r²SCAN run on O13Th5Y2 (P1) finished: density = 8.56 g/cm3
HSE06 with spin-orbit coupling run on MoSeTe (P-6m2) finished: E_g,dir − E_g (HSE06+SOC) = 0.00 eV, E_g(HSE06) − E_g(HSE06+SOC) = 0.19 eV
r²SCAN run on Pd4Y3 (R-3) finished: density = 7.98 g/cm3, energy relative to the most stable decomposition products = -22 meV atom⁻¹, cohesive energy = 5.04 eV/atom, DOS at E_F = 0.39 per eV per atom
HSE06 run on LuCd2NbO6 (P21/c) finished: E_form = -2.32 eV/atom